crystal & symmetry & case & functional & remark & result \\
\hline
4H-SiC & - & missing Si atom adjacent to a Ge-on-Si substitution, Si(k) and Si(k) sites, total magnetization 2 μ_B (q = -2) and 1 μ_B (q = -3) & r2SCAN & the spin is unsure; the pair isn't bound at some charges; such barriers missed their lab check, and real ones can be far lower & classical capture barrier from the configuration-coordinate curves (electron capture at charge -2) 0.00 eV; Marcus capture barrier (electron capture at charge -2) 0.00 eV \\
β-Si$_3$N$_4$ & - & missing N atom adjacent to an O-on-N substitution, N sites: CN = 3 to Si, d$_{avg}$ = 1.73 Å, and CN = 3 to Si, d$_{avg}$ = 1.74 Å, M = 0 μB (q = -2), 1 μB (q = -3) & DD-r2SCAN & such barriers missed their lab check, and real ones can be far lower & classical capture barrier from the configuration-coordinate curves (electron capture at charge -2) 0.03 eV; Marcus capture barrier (electron capture at charge -2) 0.02 eV \\
m-ZrO$_2$ & - & Nb-on-Zr substitution, total magnetic moment 1 μB for q = 0 and 2 μB for q = -1 & r2SCAN & from an extrapolated curve; such barriers missed their lab check, and real ones can be far lower & classical capture barrier from the configuration-coordinate curves (electron capture at charge 0) 0.02 eV; Marcus capture barrier (electron capture at charge 0) 0.02 eV \\
beta-Ga$_2$O$_3$ & C2/m & vanadium-on-Ga substitution, 4-fold O-coordinated Ga site, mean distance 1.84 Å, total magnetic moment 0 μB for q = +2 and 1 μB for q = +1, metastable configuration for q = +1 & r2SCAN & the host also self-traps holes; such barriers missed their lab check, and real ones can be far lower & classical capture barrier from the configuration-coordinate curves (hole capture at charge +1) 0.03 eV; Marcus capture barrier (hole capture at charge +1) 0.02 eV \\
InGaZnO4 & P2/m & F on O's site next to W on In's site, with its cations ordered, on the In site with 6 O neighbours at a mean 2.19 Å and the O site with 1 Ga + 3 In neighbours at a mean 2.15 Å, net spin 1 μB at charge +3 and 2 μB at charge +2 & DD-r2SCAN & the pair isn't bound at some charges; from an extrapolated curve; such barriers missed their lab check, and real ones can be far lower & classical capture barrier from the configuration-coordinate curves (electron capture at charge +3) 0.00 eV \\